First-principles data

[HSE12s] Sc9NiPd2 in Immm: density of electronic states g(E) within roughly 0.4 eV on either side of the Fermi level = 0.800 states/eV per atom, mixing energy relative to Sc3Ni and Sc3Pd in the Immm structure = 5.252 meV per atom
[HSE06 hybrid DFT] CaY2Pt2Au in I4mm: density of electronic states g(E) within roughly 0.4 eV on either side of the Fermi level = 0.483 states/eV per atom
[LAK] zinc-blende GaBi in F-43m: density of electronic states g(E) within roughly 0.4 eV on either side of the Fermi level = 0.080 states/eV per atom
[r2SCAN meta-GGA] ZrS in #63: density of electronic states g(E) within roughly 0.4 eV on either side of the Fermi level = 0.391 states/eV per atom, max. Γ phonon freq. (computed cell) = 340.0 cm⁻¹
[DFT-LDA] 1T-SiTe2 (remark: doubtful): density of electronic states g(E) within roughly 0.4 eV on either side of the Fermi level = 0.468 states/eV per atom
[HSE06 hybrid DFT] Ca4Mn4Sn3Ge in I4mm, on the lattice of Sr4Mn4Sn3Ge: density of electronic states g(E) within roughly 0.4 eV on either side of the Fermi level = 0.284 states/eV per atom, spin polarization near the Fermi level = -31.12 %, maximum atom-resolved spin moment = 4.599 μB
[r²SCAN+SOC] WSi5C6 in #21: density of electronic states g(E) within roughly 0.4 eV on either side of the Fermi level = 0.375 states/eV per atom
[HSE06 hybrid DFT] HfNb2C2 in #12: density of electronic states g(E) within roughly 0.4 eV on either side of the Fermi level = 0.249 states/eV per atom
[WC] MoFe2ScN in #123: density of electronic states g(E) within roughly 0.4 eV on either side of the Fermi level = 0.847 states/eV per atom, maximum atom-resolved spin moment = 1.982 μB
[DFT-LDA] Pt10SiGe in #2 (remark: doubtful: the cells may differ in a second way, such as a distortion that only some of them made, so their differences needn't come from the stated change): density of electronic states g(E) within roughly 0.4 eV on either side of the Fermi level = 0.823 states/eV per atom
[LDA (VWN)] V2MoCr in #65: density of electronic states g(E) within roughly 0.4 eV on either side of the Fermi level = 0.866 states/eV per atom
[vdW-DF2] Sr2Sn2AsP in Pm: density of electronic states g(E) within roughly 0.4 eV on either side of the Fermi level = 0.467 states/eV per atom
[optPBE-vdW] MnCN2 in #187, same cell size and shape as FeCN2: density of electronic states g(E) within roughly 0.4 eV on either side of the Fermi level = 0.296 states/eV per atom, maximum atom-resolved spin moment = 4.172 μB
[r2SCAN meta-GGA] Sr8PtAu in C2/m: density of electronic states g(E) within roughly 0.4 eV on either side of the Fermi level = 0.883 states/eV per atom, max. Γ phonon freq. (computed cell) = 129.1 cm⁻¹, mixing energy relative to Sr4Pt and Sr4Au in the P2/m structure = 0.898 meV per atom
[r²SCAN+rVV10] TiMo3S2Se6 in #156, ε_biax = -1.5% in the (0001) plane: density of electronic states g(E) within roughly 0.4 eV on either side of the Fermi level = 0.129 states/eV per atom
[DFT (PBEsol)] W3Ta2Mo7 in #71: density of electronic states g(E) within roughly 0.4 eV on either side of the Fermi level = 0.494 states/eV per atom, Voigt–Reuss–Hill shear modulus = 132.5 GPa, polycrystalline Young's modulus (Hill) = 343.5 GPa, max. Γ phonon freq. (computed cell) = 261.5 cm⁻¹, mixing energy relative to WMo3 and WTa3 in the Fm-3m structure = -85.52 meV per atom, Voigt-Reuss-Hill Poisson ratio ν_VRH = 0.296